Calculated properties

amorphous InGaZnO4 of low density (4.75 g/cm³), O atom (neighbours Ga at 1.91 Å (which has 3 O), Zn at 2.09 Å (3 O), In at 2.17 Å (5 O), In at 2.44 Å (6 O); 2.62 Å from the defect) at an O vacancy holding one H (charge 0; as H on metal; the missing O was bonded to 2 Ga and 1 Zn; nearest metals Zn at 1.7 Å, Ga at 1.7 Å, Ga at 2.7 Å, Ga at 3.6 Å and In at 3.8 Å) | LAK on r2SCAN geometries (remark: a learned potential made the glass; it may ionize in a larger cell; this form is never the stable one in HSE06) | site-projected s spin magnetisation (PAW sphere) 0.009 electrons | p-orbital spin population in the atom's PAW sphere 0.060 electrons